DFT-r2SCAN run on La₂YIn₃S₆ (space group C2/m, monoclinic), +0.75% equibiaxial strain in (010) finished: mean atomic volume = 28 Å³/atom